DFT results

| Compound | Space group | Theory | Cell volume per atom [Å³ per atom] |
|---|---|---|---|
| CaGeF₆ | R-3 | DFT (r2SCAN) | 14.3 |